First-principles data

Compound & System & Functional & Remark & Computed Eg(doped) − Eg(undoped), taken between host-like band edges [eV] \\
\hline
α-Ga2O3 (R-3c) containing 2.6×10²¹ cm⁻³ substitutional Sn on Ga sites (6.25% site fraction) & non-SOC calculation, ordered array of neutral impurities, host at its undoped r2SCAN lattice constants & TASK on r2SCAN geometries & the same calculation in HSE06 missed its lab check & -0.211 \\
2H-MoTe2 (P63/mmc) substitutionally doped with rhenium to 2.6×10²⁰ cm⁻³ (2% of the molybdenum sites) & no SOC, bulk layered, periodic neutral dopants at the undoped r2SCAN+rVV10 lattice constants, mm2 site & LAK on r2SCAN+rVV10 geometries & not checked against measurements; another form is close in energy, and other methods may prefer it; other states lie between the host-like edges & 0.009 \\
In2O3 (Ia-3) with P on 3.12% of the In sites (9.5×10²⁰ cm⁻³) & periodic array of neutral dopants, site beside 6 O, at the undoped r2SCAN lattice, site symmetry 2, no spin-orbit coupling & r²SCAN & the same calculation in HSE06 missed its lab check & -0.070 \\
Ge:V (Fd-3m, [V] = 3.4×10²⁰ cm⁻³, 0.781% of Ge sites) & periodically repeated neutral dopants, lattice constants fixed at the undoped r2SCAN values, no SOC, L-point conduction band edge & r²SCAN & the same calculation in HSE06 missed its lab check; the band edge that is followed isn't the host's outermost in this method & 0.090 \\
2H-MoS2 (P63/mmc) substitutionally doped with zirconium to 3.7×10²⁰ cm⁻³ (2% of the molybdenum sites) & periodically doped bulk layered solid, neutral dopants, cell held at the pristine r2SCAN+rVV10 size and shape, no spin-orbit interaction & r2SCAN on r2SCAN+rVV10 geometries & not checked against measurements; its carriers just fill a band of the ordered array, and might be free in a random alloy & -0.061 \\
zinc-doped SiGe (F-43m) with a dopant concentration of 7.3×10²⁰ atoms/cm³ (3.12% of the germanium replaced) & ordered alloy, neutral dopants in a periodic supercell, undoped r2SCAN lattice parameters, without SOC & TASK on r2SCAN geometries & the same calculation in HSE06 missed its lab check & -0.185 \\
2H-MoS2 (P63/mmc) with Cl on 6.25% of the S sites (2.3×10²¹ cm⁻³) & bulk layered crystal, periodic array of neutral dopants, at the undoped r2SCAN+rVV10 lattice, site symmetry 3m, no spin-orbit coupling & r2SCAN on r2SCAN+rVV10 geometries & the same calculation in HSE06 missed its lab check; another form is close in energy, and other methods may prefer it; its carriers are neither clearly free nor bound & -0.087 \\
heavily selenium-doped BP (F-43m, 1.3×10²¹ dopant atoms/cm³ on 3.12% of the phosphorus sites) & non-SOC calculation, ordered array of neutral impurities, host at its undoped r2SCAN lattice constants & TASK on r2SCAN geometries & the same calculation in HSE06 missed its lab check & -0.013 \\